Relaxed structures from a DFT study of interstitial Co in Al8SbAs7 (F-43m)

They can include metastable forms and reference structures, such as a clean host or a free molecule. Learned potentials proposed many of the starting structures, and made any amorphous part.

A periodic cell (Al32As28CoSb4, charge +3), relaxed in HSE06 with forces of up to 0.18 eV/Å left:
65
Lattice="0 11.485 0 -11.485 0 0 0 0 11.485" pbc="T T T"
As -5.731 0.009 0.022
As -2.859 2.872 0.03
As -11.472 5.751 0.022
As -8.608 8.622 0.029
Sb -0.002 11.48 0.015
Al -4.298 1.436 1.438
Al -1.424 4.324 1.429
Al -10.045 7.184 1.438
Al -7.158 10.057 1.43
Al -9.953 1.528 1.529
Al -7.277 4.204 1.457
Al -4.176 7.305 1.454
Al -1.49 9.991 1.528
Co -5.711 5.771 2.819
As -2.865 0.02 2.88
As -5.717 2.909 2.882
As -0.015 2.884 2.889
As -2.891 5.736 2.889
As -8.572 5.764 2.882
As -11.462 8.616 2.881
As -5.745 8.59 2.889
As -8.597 11.467 2.89
Al -1.499 7.27 4.247
Al -4.212 9.983 4.246
Al -1.415 1.415 4.328
Al -7.236 1.54 4.254
Al -9.943 4.246 4.254
Al -10.066 10.066 4.327
Al -4.25 4.271 4.395
Al -7.21 7.231 4.395
Sb -0.006 5.748 5.746
As -5.731 5.75 5.741
Sb -5.732 11.475 5.745
As -11.471 0.01 5.757
As -2.829 2.845 5.774
As -8.607 2.875 5.781
As -2.861 8.621 5.775
As -8.636 8.652 5.774
Al -10.051 1.43 7.187
Al -7.165 4.316 7.183
Al -4.295 7.186 7.183
Al -1.413 10.069 7.171
Al -4.235 1.514 7.261
Al -1.483 4.257 7.264
Al -9.967 7.247 7.261
Al -7.224 9.998 7.265
As -8.597 0.027 8.619
As -11.454 2.885 8.619
As -5.745 2.879 8.63
As -8.603 5.736 8.63
As -2.861 5.766 8.625
As -5.715 8.621 8.625
As -0.016 8.62 8.629
As -2.862 11.466 8.628
Al -1.49 1.539 9.96
Al -4.208 4.241 9.976
Al -7.24 7.272 9.975
Al -9.943 9.991 9.961
Al -7.151 1.423 10.065
Al -10.059 4.33 10.065
Al -1.412 7.166 10.07
Al -4.315 10.069 10.07
As -8.629 2.852 11.453
Sb -5.732 5.749 11.484
As -2.829 8.653 11.453

A periodic cell (Al32As28CoSb4, charge -1, net moment 2 μB), relaxed in HSE06 with forces of up to 0.10 eV/Å left:
65
Lattice="0 11.485 0 -11.485 0 0 0 0 11.485" pbc="T T T"
Sb -11.483 0.002 0.002
As -5.758 0.015 0.014
As -2.873 2.885 0.008
As -0.001 5.767 0.002
As -8.627 8.641 0.045
As -2.878 8.621 0.002
Al -4.304 1.442 1.443
Al -1.433 4.31 1.436
Al -9.993 1.509 1.501
Al -7.231 4.239 1.491
Al -10.048 7.187 1.459
Al -4.252 7.231 1.485
Al -1.501 9.989 1.508
Al -7.183 10.051 1.461
As -8.616 0.006 2.871
As -2.876 0.01 2.879
As -5.731 2.867 2.875
As -0.005 2.886 2.878
As -8.609 5.734 2.859
As -2.864 5.741 2.862
As -11.478 8.619 2.883
As -5.731 8.614 2.861
Al -7.23 1.479 4.249
Al -1.44 1.441 4.307
Al -9.986 4.257 4.259
Al -4.293 4.297 4.297
Al -7.167 7.165 4.268
Al -1.486 7.23 4.252
Al -4.253 9.985 4.254
Al -10.071 10.082 4.304
As -8.625 8.592 5.633
As -8.609 2.856 5.727
As -2.872 2.865 5.733
As -5.737 5.739 5.737
As -2.863 8.613 5.734
As -0.009 0.013 5.758
Sb -11.456 5.772 5.777
Sb -5.774 11.441 5.774
Al -10.046 1.451 7.184
Al -4.248 1.478 7.231
Al -7.154 4.244 7.161
Al -1.489 4.241 7.23
Al -4.273 7.167 7.173
Al -1.465 10.055 7.182
Al -10.011 7.326 7.309
Al -7.295 9.959 7.299
Co -7.63 7.581 7.616
As -8.626 0.036 8.627
As -2.87 0.008 8.619
As -11.474 2.879 8.615
As -5.722 2.853 8.613
As -8.591 5.636 8.574
As -2.86 5.735 8.61
As -5.63 8.609 8.631
As -0.063 8.653 8.64
Al -7.184 1.451 10.048
Al -1.497 1.509 9.995
Al -4.253 4.254 9.986
Al -7.291 7.309 9.99
Al -9.976 9.978 9.977
Al -10.066 4.308 10.068
Al -1.463 7.186 10.054
Al -4.299 10.085 10.082
As -8.615 2.877 11.478
Sb -5.774 5.766 11.454

A periodic cell (Al32As28CoSb4, charge -1), relaxed in HSE06 with forces of up to 0.16 eV/Å left:
65
Lattice="0 11.485 0 -11.485 0 0 0 0 11.485" pbc="T T T"
As -5.754 0.017 0.018
As -8.618 2.876 0.003
As -2.866 2.873 0.009
As -0.007 5.762 0.009
As -8.606 8.628 0.045
As -2.869 8.624 0.001
Al -4.31 1.442 1.444
Al -1.437 4.316 1.438
Al -10.049 7.187 1.447
Al -9.997 1.488 1.487
Al -7.225 4.25 1.479
Al -4.249 7.23 1.476
Al -1.487 9.999 1.49
Al -7.181 10.057 1.457
As -8.623 0.001 2.878
As -2.873 0.006 2.875
As -5.74 2.878 2.885
As -0.008 2.872 2.867
As -8.609 5.734 2.855
As -2.878 5.742 2.879
As -5.727 8.614 2.857
As 0.001 8.624 2.872
Al -9.987 4.249 4.245
Al -1.475 7.23 4.249
Al -1.443 1.442 4.312
Al -7.229 1.471 4.258
Al -4.327 4.328 4.329
Al -7.187 7.186 4.27
Al -4.255 9.989 4.257
Al -10.078 10.071 4.316
As -8.618 8.628 5.63
As -8.612 2.858 5.727
As -2.883 2.878 5.741
As -2.855 8.613 5.729
As -0.016 0.017 5.757
Sb -11.448 5.759 5.756
As -5.771 5.772 5.772
Sb -5.772 11.439 5.774
Al -10.055 1.452 7.184
Al -4.256 1.471 7.231
Al -1.478 4.249 7.228
Al -7.187 4.263 7.188
Al -4.268 7.184 7.187
Al -1.456 10.057 7.183
Al -9.978 7.277 7.278
Al -7.296 9.961 7.298
Co -7.661 7.626 7.654
As -2.876 0.001 8.626
As -8.622 0.055 8.624
As -5.726 2.857 8.614
As 0.001 2.877 8.62
As -8.617 5.634 8.62
As -2.853 5.734 8.611
As -5.628 8.626 8.618
As -0.042 8.627 8.607
Al -9.94 9.944 9.942
Al -1.485 1.49 9.998
Al -4.245 4.25 9.988
Al -7.279 7.28 9.976
Al -7.183 1.452 10.057
Al -10.067 4.316 10.07
Al -1.445 7.187 10.05
Al -4.314 10.07 10.08
Sb -5.755 5.761 11.449
Sb -11.457 11.458 11.456

A periodic cell (Al32As28CoSb4, net moment 3 μB), relaxed in HSE06 with forces of up to 0.11 eV/Å left:
65
Lattice="0 11.485 0 -11.485 0 0 0 0 11.485" pbc="T T T"
Sb -11.469 0.012 0
As -5.733 0.005 0.008
As -2.859 2.869 0.022
As -11.476 5.748 0.008
As -8.613 8.622 0.022
Al -4.304 1.424 1.447
Al -1.422 4.314 1.441
Al -10.057 7.177 1.447
Al -4.187 7.295 1.44
Al -7.168 10.06 1.441
Al -9.985 1.496 1.501
Al -7.258 4.224 1.469
Al -1.466 10.015 1.51
Co -5.688 5.792 2.838
As -8.602 0.006 2.876
As -2.859 0.007 2.883
As -11.476 2.88 2.876
As -5.72 2.89 2.877
As -2.875 5.747 2.877
As -8.592 5.761 2.877
As -11.474 8.622 2.883
As -5.735 8.607 2.877
Al -1.408 1.426 4.314
Al -7.229 1.504 4.257
Al -9.978 4.252 4.256
Al -1.493 7.248 4.262
Al -4.234 9.989 4.262
Al -10.056 10.073 4.314
Al -4.276 4.282 4.365
Al -7.199 7.205 4.365
Sb -5.729 0.009 5.739
Sb -11.472 5.753 5.739
As -11.472 0.009 5.755
As -8.6 2.881 5.761
As -2.829 2.861 5.765
As -5.725 5.756 5.759
As -2.864 8.617 5.77
As -8.62 8.652 5.765
Al -10.045 1.437 7.188
Al -4.24 1.492 7.245
Al -7.163 4.318 7.194
Al -9.99 7.241 7.245
Al -4.303 7.178 7.209
Al -1.42 10.062 7.186
Al -1.466 4.263 7.255
Al -7.219 10.015 7.255
As -8.605 0.014 8.623
As -2.858 0.005 8.617
As -11.467 2.877 8.623
As -5.732 2.876 8.62
As -8.605 5.75 8.619
As -2.855 5.753 8.628
As -11.476 8.624 8.617
As -5.729 8.626 8.628
Al -7.159 1.426 10.048
Al -1.483 1.499 9.997
Al -4.225 4.239 9.998
Al -10.056 4.322 10.048
Al -1.404 7.17 10.046
Al -7.243 7.256 9.998
Al -9.983 9.998 9.998
Al -4.311 10.077 10.045
As -2.821 8.661 11.447
As -8.621 2.861 11.455
Sb -5.73 5.752 11.472

A periodic cell (Al32As28CoSb4, charge +1, net moment 2 μB), relaxed in DD-RSH-CAM with forces of up to 0.18 eV/Å left:
65
Lattice="0 11.485 0 -11.485 0 0 0 0 11.485" pbc="T T T"
As -5.731 0.008 0.017
As -2.855 2.874 0.011
As -11.473 5.751 0.017
As -8.608 8.626 0.011
Al -4.293 1.443 1.435
Al -7.274 4.207 1.444
Al -1.427 4.309 1.432
Al -10.039 7.189 1.435
Al -4.176 7.305 1.429
Al -7.172 10.055 1.432
Al -9.993 1.488 1.51
Al -1.466 10.016 1.509
As -8.596 0.002 2.879
As -2.865 0.014 2.879
As -11.48 2.885 2.879
As -5.723 2.9 2.882
As -2.881 5.745 2.88
As -8.581 5.758 2.882
Co -5.683 5.797 2.856
As -11.468 8.616 2.879
As -5.737 8.601 2.88
Al -1.409 1.425 4.312
Al -7.236 1.508 4.263
Al -9.974 4.245 4.263
Al -1.492 7.254 4.261
Al -4.227 9.989 4.261
Al -10.056 10.072 4.312
Al -4.238 4.25 4.395
Al -7.231 7.243 4.395
Sb -5.731 0.007 5.731
Sb -11.475 5.751 5.731
As -5.731 5.75 5.74
As -11.473 0.008 5.752
As -2.821 2.838 5.786
As -8.608 2.873 5.762
As -2.855 8.626 5.761
As -8.643 8.66 5.786
Al -10.047 1.434 7.189
Al -7.175 4.307 7.18
Al -4.291 7.19 7.18
Al -1.418 10.064 7.185
Al -4.252 1.482 7.254
Al -1.465 4.266 7.254
Al -9.999 7.23 7.254
Al -7.216 10.017 7.254
As -8.602 0.017 8.623
As -2.857 0.002 8.621
As -11.465 2.88 8.623
As -5.737 2.883 8.62
As -8.599 5.744 8.62
As -2.862 5.756 8.619
As -11.479 8.624 8.621
As -5.725 8.619 8.619
Al -1.48 1.5 9.995
Al -4.222 4.241 9.996
Al -1.407 7.172 10.049
Al -7.24 7.259 9.996
Al -9.982 10.001 9.995
Al -4.309 10.075 10.049
Al -7.157 1.429 10.056
Al -10.053 4.324 10.056
As -2.815 8.666 11.446
Sb -11.471 0.011 11.484
As -8.635 2.846 11.46
Sb -5.728 5.753 11.473

A periodic cell (Al32As28CoSb4, net moment 1 μB), relaxed in DD-RSH-CAM:
65
Lattice="0 11.485 0 -11.485 0 0 0 0 11.485" pbc="T T T"
As -5.747 0.015 0.008
Sb -0.008 0.004 0.009
As -8.614 2.873 0.003
As -2.875 2.883 0.018
Sb -5.754 5.742 0.013
As -0.006 5.76 0.007
As -8.63 8.639 0.033
As -2.873 8.62 0.005
Al -4.312 1.443 1.447
Al -1.441 4.316 1.442
Al -7.177 10.056 1.447
Al -10.005 1.509 1.502
Al -7.252 4.247 1.514
Al -10.055 7.184 1.452
Al -4.258 7.248 1.502
Al -1.51 9.999 1.511
As -8.606 0.018 2.86
As -2.882 0.018 2.884
As -5.745 2.871 2.88
As -0.017 2.883 2.877
As -8.627 5.749 2.881
As -2.869 5.758 2.87
As -5.747 8.627 2.878
As -0.003 8.62 2.875
Al -1.446 1.443 4.314
Al -7.243 1.497 4.262
Al -10.002 4.249 4.253
Al -4.271 4.277 4.273
Al -7.19 7.183 4.276
Al -1.5 7.248 4.259
Al -4.257 10.001 4.258
Al -10.088 10.108 4.256
As -0.007 0.015 5.749
As -8.624 2.875 5.744
As -2.879 2.871 5.747
As -5.718 5.721 5.72
As -8.669 8.647 5.689
As -2.876 8.627 5.747
Sb -0.013 5.742 5.756
Sb -5.767 11.47 5.769
Al -10.054 1.446 7.185
Al -4.261 1.497 7.245
Al -7.181 4.262 7.182
Co -7.21 7.228 7.212
Al -4.274 7.184 7.191
Al -1.446 10.056 7.179
Al -1.513 4.246 7.254
Al -10.042 7.274 7.256
Al -7.283 9.998 7.284
As -8.635 0.032 8.636
As -2.858 0.018 8.607
As -5.743 2.875 8.625
As -0.001 2.874 8.615
As -8.63 5.715 8.631
As -2.879 5.749 8.628
As -0.032 8.639 8.632
As -5.687 8.648 8.671
Al -1.5 1.51 10.006
Al -4.252 4.249 10.003
Al -7.255 7.274 10.043
Al -9.993 9.991 9.994
Al -7.184 1.446 10.055
Al -10.09 4.271 10.092
Al -1.452 7.184 10.056
Al -4.254 10.107 10.089

A periodic cell (Al32As28CoSb4, charge -1), relaxed in DD-RSH-CAM with forces of up to 0.20 eV/Å left:
65
Lattice="0 11.485 0 -11.485 0 0 0 0 11.485" pbc="T T T"
As -5.754 0.016 0.009
As -8.615 2.876 0.01
As -2.874 2.882 0.016
As -0.006 5.766 0.007
As -8.609 8.639 0.042
As -2.86 8.616 0.01
Al -4.315 1.446 1.449
Al -1.443 4.317 1.443
Al -10.043 7.188 1.449
Al -10.004 1.497 1.496
Al -7.222 4.247 1.488
Al -4.249 7.23 1.484
Al -1.497 10.006 1.499
Al -7.179 10.057 1.46
As -8.619 0.007 2.873
As -2.882 0.018 2.883
As -5.737 2.876 2.894
As -0.015 2.881 2.874
As -8.612 5.73 2.853
As -2.882 5.741 2.883
As -5.722 8.624 2.857
As -0.009 8.615 2.862
Al -7.189 7.187 4.231
Al -1.482 7.229 4.25
Al -1.448 1.445 4.316
Al -7.228 1.467 4.265
Al -9.995 4.258 4.251
Al -4.325 4.321 4.327
Al -4.268 10.004 4.268
Al -10.098 10.079 4.273
As -8.635 8.623 5.599
As -8.615 2.861 5.72
As -2.892 2.875 5.739
As -2.855 8.624 5.72
As -0.008 0.015 5.755
Sb -11.45 5.771 5.771
As -5.774 5.785 5.777
Sb -5.804 11.422 5.806
Al -10.054 1.465 7.184
Al -4.263 1.468 7.231
Al -7.183 4.232 7.183
Al -1.487 4.244 7.224
Al -4.225 7.186 7.189
Al -1.46 10.056 7.18
Al -9.961 7.301 7.302
Al -7.35 9.945 7.351
Co -7.491 7.502 7.5
As -2.871 0.008 8.62
As -8.638 0.078 8.64
As -5.721 2.861 8.616
As -0.008 2.873 8.615
As -8.62 5.616 8.62
As -2.85 5.728 8.613
As -5.594 8.621 8.636
As -0.039 8.636 8.608
Al -9.939 9.947 9.94
Al -1.495 1.497 10.006
Al -4.251 4.258 9.996
Al -1.448 7.189 10.043
Al -7.305 7.301 9.965
Al -7.183 1.466 10.056
Al -10.091 4.274 10.089
Al -4.27 10.08 10.098
Sb -5.77 5.774 11.451
Sb -11.463 11.466 11.464

A periodic cell (Al32As28CoSb4, charge -1, net moment 2 μB), relaxed in DD-RSH-CAM with forces of up to 0.13 eV/Å left:
65
Lattice="0 11.485 0 -11.485 0 0 0 0 11.485" pbc="T T T"
As -5.75 0.02 0.012
As -8.613 2.871 0
As -2.87 2.881 0.016
As -0.006 5.771 0.007
As -2.87 8.619 0.009
As -8.617 8.644 0.053
Al -1.444 4.313 1.445
Al -10.003 1.504 1.495
Al -4.31 1.452 1.454
Al -7.234 4.231 1.5
Al -10.044 7.19 1.461
Al -4.25 7.238 1.494
Al -1.505 10.001 1.506
Al -7.178 10.056 1.465
As -8.607 0.023 2.861
As -2.879 0.021 2.88
As -5.733 2.876 2.894
As -0.014 2.881 2.871
As -8.618 5.726 2.853
As -2.872 5.747 2.874
As -5.732 8.623 2.866
As -0.007 8.62 2.871
Al -9.992 4.245 4.246
Al -7.201 7.181 4.239
Al -7.231 1.481 4.257
Al -1.453 1.452 4.311
Al -4.311 4.317 4.312
Al -1.492 7.238 4.252
Al -4.254 9.995 4.255
Al -10.096 10.111 4.252
As -8.674 8.618 5.586
As -8.615 2.858 5.722
As -2.892 2.876 5.734
As -2.865 8.623 5.732
As -0.012 0.021 5.752
Sb -11.476 5.749 5.762
As -5.769 5.774 5.771
Sb -5.784 11.434 5.785
Al -10.047 1.457 7.184
Al -4.255 1.481 7.233
Al -7.178 4.223 7.18
Al -1.5 4.23 7.236
Al -4.237 7.181 7.202
Al -1.464 10.054 7.18
Al -10.023 7.308 7.272
Al -7.315 9.953 7.314
Co -7.486 7.478 7.49
As -2.859 0.023 8.609
As -8.628 0.05 8.629
As -11.482 2.871 8.614
As -5.721 2.857 8.617
As -8.605 5.631 8.609
As -2.852 5.725 8.619
As -0.051 8.643 8.619
As -5.584 8.618 8.675
Al -9.948 9.948 9.949
Al -7.184 1.457 10.048
Al -1.494 1.505 10.003
Al -4.245 4.244 9.993
Al -1.461 7.19 10.045
Al -7.271 7.309 10.026
Al -10.089 4.271 10.091
Al -4.249 10.11 10.097
Sb -5.76 5.75 11.477
Sb -11.466 11.467 11.467

A periodic cell (Al32As28CoSb4, charge +3), relaxed in DD-RSH-CAM with forces of up to 0.23 eV/Å left:
65
Lattice="0 11.485 0 -11.485 0 0 0 0 11.485" pbc="T T T"
As -5.728 0.004 0.02
As -2.864 2.873 0.021
As -11.475 5.748 0.017
As -8.614 8.628 0.017
Al -4.295 1.438 1.436
Al -7.28 4.199 1.443
Al -1.425 4.326 1.433
Al -10.038 7.184 1.429
Al -7.158 10.054 1.43
Al -9.971 1.52 1.529
Al -4.184 7.305 1.454
Al -1.484 9.998 1.53
Co -5.68 5.805 2.845
As -2.863 0.015 2.877
As -5.705 2.912 2.881
As -0.004 2.88 2.877
As -2.883 5.732 2.894
As -8.562 5.759 2.865
As -11.455 8.608 2.881
As -5.747 8.585 2.886
As -8.591 11.461 2.89
Al -1.405 1.416 4.317
Al -7.235 1.568 4.262
Al -9.942 4.266 4.257
Al -1.492 7.289 4.267
Al -4.203 9.991 4.259
Al -10.068 10.075 4.327
Al -4.241 4.254 4.406
Al -7.223 7.232 4.404
Sb -11.477 5.731 5.723
As -5.72 5.754 5.734
Sb -5.742 11.463 5.723
As -11.479 0.006 5.755
As -2.814 2.84 5.776
As -8.616 2.867 5.776
As -8.645 8.646 5.773
As -2.856 8.621 5.776
Al -10.056 1.423 7.192
Al -7.169 4.33 7.168
Al -4.294 7.187 7.185
Al -1.413 10.074 7.188
Al -4.233 1.534 7.269
Al -1.461 4.262 7.269
Al -9.986 7.262 7.276
Al -7.229 10.008 7.266
As -8.603 0.016 8.618
As -11.455 2.877 8.624
As -5.755 2.88 8.616
As -8.604 5.727 8.623
As -2.859 5.753 8.611
As -5.725 8.616 8.618
As -0.011 8.617 8.626
As -2.869 11.468 8.628
Al -1.482 1.548 10.004
Al -4.205 4.252 9.993
Al -7.25 7.294 9.999
Al -9.963 10.009 9.995
Al -7.152 1.412 10.056
Al -10.058 4.324 10.069
Al -1.413 7.164 10.058
Al -4.32 10.065 10.066
As -8.633 2.828 11.45
Sb -5.75 5.731 11.464
As -2.829 8.643 11.453
Sb -0.01 11.463 11.482

A periodic cell (Al32As28CoSb4, charge +3, net moment 2 μB), relaxed in DD-RSH-CAM with forces of up to 0.11 eV/Å left:
65
Lattice="0 11.485 0 -11.485 0 0 0 0 11.485" pbc="T T T"
As -5.728 0.008 0.022
As -2.859 2.88 0.018
Sb -5.735 5.746 0.005
As -11.474 5.753 0.022
As -8.602 8.623 0.019
Al -4.284 1.438 1.428
Al -7.34 4.142 1.409
Al -1.423 4.314 1.424
Al -10.043 7.197 1.428
Al -4.117 7.364 1.409
Al -7.167 10.058 1.424
Al -9.971 1.509 1.534
Al -1.469 10.012 1.534
Co -5.716 5.765 2.822
As -2.872 0.015 2.882
As -5.718 2.921 2.877
As -0.01 2.886 2.88
As -2.901 5.738 2.887
As -8.56 5.763 2.877
As -11.466 8.61 2.882
As -5.744 8.581 2.887
As -8.595 11.471 2.88
Al -1.403 1.406 4.316
Al -7.24 1.534 4.272
Al -9.946 4.242 4.272
Al -1.496 7.275 4.273
Al -4.207 9.985 4.274
Al -10.076 10.079 4.316
Al -4.203 4.22 4.451
Al -7.261 7.278 4.451
Sb 0 5.743 5.723
As -5.731 5.75 5.735
Sb -5.739 11.483 5.723
As -11.475 0.006 5.757
As -2.8 2.812 5.803
As -8.619 2.862 5.776
As -2.849 8.633 5.779
As -8.67 8.681 5.802
Al -10.058 1.424 7.197
Al -7.18 4.301 7.182
Al -4.281 7.2 7.187
Al -1.408 10.074 7.197
Al -4.253 1.498 7.269
Al -1.465 4.269 7.266
Al -9.983 7.228 7.269
Al -7.212 10.016 7.266
As -8.595 0.018 8.619
As -2.865 0 8.624
As -11.464 2.886 8.62
As -5.744 2.89 8.624
As -8.591 5.738 8.624
As -2.868 5.757 8.622
As -11.482 8.617 8.625
As -5.724 8.614 8.622
Al -7.143 1.412 10.046
Al -1.481 1.535 9.996
Al -4.213 4.241 10.001
Al -10.07 4.338 10.046
Al -1.399 7.162 10.047
Al -7.24 7.268 10.002
Al -9.945 10.001 9.996
Al -4.319 10.082 10.047
As -8.669 2.813 11.414
As -2.789 8.692 11.415
Sb -0.004 11.477 11.479

A periodic cell (Al32As28CoSb4, charge -1, net moment 2 μB), relaxed in DD-RSH-CAM with forces of up to 0.11 eV/Å left:
65
Lattice="0 11.485 0 -11.485 0 0 0 0 11.485" pbc="T T T"
As -5.747 0.023 0.018
As -8.61 2.874 0
As -2.861 2.875 0.01
As -0.007 5.769 0.007
As -2.871 8.622 0.007
As -8.613 8.642 0.065
Al -1.443 4.313 1.444
Al -10.003 1.496 1.483
Al -4.302 1.451 1.453
Al -7.234 4.228 1.504
Al -10.046 7.188 1.464
Al -4.244 7.236 1.493
Al -1.495 9.998 1.497
Al -7.178 10.059 1.47
As -8.611 0.022 2.862
As -2.874 0.009 2.876
As -5.73 2.873 2.891
As -0.009 2.875 2.863
As -8.614 5.727 2.855
As -2.874 5.744 2.875
As -5.728 8.621 2.86
As -0.003 8.622 2.873
Al -9.988 4.24 4.239
Al -7.192 7.179 4.237
Al -1.491 7.236 4.244
Al -7.233 1.482 4.251
Al -1.452 1.45 4.303
Al -4.315 4.319 4.316
Al -4.251 9.987 4.252
Al -10.095 10.108 4.26
As -8.663 8.618 5.588
As -0.017 0.023 5.749
As -8.616 2.856 5.718
As -2.89 2.873 5.731
Sb -11.482 5.735 5.748
As -2.858 8.62 5.727
As -5.77 5.771 5.771
Sb -5.771 11.446 5.772
Al -10.05 1.46 7.183
Al -4.25 1.483 7.235
Al -7.177 4.217 7.178
Al -1.503 4.227 7.236
Al -4.234 7.18 7.194
Al -1.47 10.058 7.179
Al -10.061 7.296 7.256
Al -7.304 9.995 7.306
Co -7.616 7.579 7.617
As -2.86 0.022 8.613
As -8.627 0.068 8.629
As -11.482 2.875 8.611
As -5.718 2.856 8.617
As -8.607 5.621 8.608
As -2.854 5.727 8.615
As -0.065 8.642 8.614
As -5.585 8.62 8.664
Al -9.925 9.927 9.926
Al -1.482 1.498 10.003
Al -4.237 4.24 9.989
Al -1.465 7.189 10.047
Al -7.182 1.46 10.052
Al -10.088 4.274 10.091
Al -7.254 7.297 10.061
Al -4.257 10.107 10.097
Sb -5.747 5.736 11.482
Sb -11.451 11.447 11.451

A periodic cell (Al32As28CoSb4, net moment 3 μB), relaxed in DD-RSH-CAM with forces of up to 0.13 eV/Å left:
65
Lattice="0 11.485 0 -11.485 0 0 0 0 11.485" pbc="T T T"
Sb -11.469 0.012 0
As -5.733 0.007 0.009
As -2.859 2.87 0.021
As -11.475 5.748 0.009
As -8.611 8.622 0.021
Al -4.304 1.428 1.449
Al -1.422 4.313 1.441
Al -10.054 7.177 1.449
Al -4.181 7.301 1.433
Al -7.168 10.06 1.441
Al -9.986 1.496 1.503
Al -7.269 4.212 1.458
Al -1.465 10.016 1.512
Co -5.694 5.787 2.847
As -8.6 0.006 2.876
As -2.86 0.009 2.883
As -11.476 2.881 2.876
As -5.722 2.892 2.88
As -2.871 5.747 2.877
As -8.59 5.759 2.88
As -11.472 8.621 2.883
As -5.734 8.611 2.877
Al -1.406 1.424 4.311
Al -7.232 1.505 4.257
Al -9.977 4.25 4.256
Al -1.492 7.249 4.261
Al -4.232 9.989 4.261
Al -10.058 10.075 4.311
Al -4.259 4.266 4.375
Al -7.215 7.223 4.375
Sb -5.728 0.009 5.737
Sb -11.471 5.753 5.737
As -11.473 0.009 5.755
As -8.602 2.88 5.761
As -2.819 2.853 5.775
As -5.727 5.755 5.754
As -2.863 8.619 5.769
As -8.628 8.662 5.775
Al -10.045 1.436 7.192
Al -4.242 1.489 7.249
Al -7.165 4.316 7.192
Al -9.992 7.24 7.249
Al -4.302 7.179 7.206
Al -1.42 10.061 7.188
Al -1.464 4.265 7.26
Al -7.217 10.017 7.26
As -8.605 0.014 8.624
As -2.858 0.004 8.618
As -11.467 2.877 8.624
As -5.732 2.877 8.617
As -8.604 5.749 8.617
As -2.857 5.754 8.627
As -11.477 8.624 8.619
As -5.727 8.625 8.627
Al -7.158 1.424 10.044
Al -1.484 1.499 9.997
Al -4.224 4.237 9.993
Al -10.057 4.323 10.044
Al -1.404 7.169 10.044
Al -7.245 7.258 9.993
Al -9.982 9.997 9.997
Al -4.312 10.077 10.043
As -8.627 2.854 11.446
As -2.816 8.666 11.442
Sb -5.73 5.752 11.464
